Computed values

Crystal  Space group  System  Method  Remark  Result
molybdenum mononitride  Pm-3m, cubic  -  r2SCAN+SOC  -  density of states N(E) averaged over approximately EF ± 0.4 eV 0.352 states/eV per atom
SnSi2N4  Pm, monoclinic  -  MACE-MPA-0 (machine-learned potential)  -  isotropic shear modulus μ (Hill approximation) 66.16 GPa; polycrystalline Young's modulus (Hill) 172.2 GPa; ν_VRH 0.301; estimated Vickers hardness (empirical correlation) 9.990 GPa; isotropic aggregate VP 7.260 km s⁻¹; polycrystalline shear wave velocity 3.873 km s⁻¹
MoV2Te6  C2/m, monoclinic  -  TASK  -  density of states N(E) averaged over approximately EF ± 0.2 eV 0.301 states/eV per atom
M'-LuTaO4  P2/c  Na substituting for Lu, 1 in 4  hybrid DFT (HSE06)  doubtful: it includes the strain energy of another functional's geometry  ΔE_sub 10.5 eV
PdTa4  Fmmm, orthorhombic  (010) surface, 9.0 Å slab  HISS  -  density of states N(E) averaged over approximately EF ± 0.2 eV 0.789 states/eV per atom
Al12Ga9In3GeAs23  Cm, monoclinic  -  DFT-LDA  doubtful  computed largest energy gap near the Fermi level 0.318 eV
HgMgTe2  Pmn2_1, orthorhombic  -  LMBJ  -  hole effective mass (harmonic mean over directions) 0.488 mₑ
Zr2Hf5C3N4  Cm, monoclinic  substitutional Bi impurity at the Zr site (BiZr) (next to 3 C and 3 N), 1 of 6 replaced  hybrid DFT (HSE06)  -  density of states N(E) averaged over approximately EF ± 0.4 eV 0.189 states/eV per atom
TiPd  P4/mmm  -  DFT (r2SCAN)  -  density of states N(E) averaged over approximately EF ± 0.2 eV 1.112 states/eV per atom; mean Fermi velocity ⟨vF⟩ 3.862 10⁵ m/s
MoW  Fd-3m, cubic  (111) surface, 14.5 Å slab  TM  -  density of states N(E) averaged over approximately EF ± 0.2 eV 0.490 states/eV per atom
Zn2MgS3  P31m, trigonal  -  r2SCAN+D3(BJ)  -  computed largest energy gap near the Fermi level 3.022 eV; computed HOMO-LUMO energy gap ΔEHL 3.022 eV
RhZrAs  P31m, trigonal  -  DFT (r2SCAN)  doubtful: the average over energy may be far from the value at the Fermi level itself, and can even change the other way  density of states N(E) averaged over approximately EF ± 0.4 eV 0.501 states/eV per atom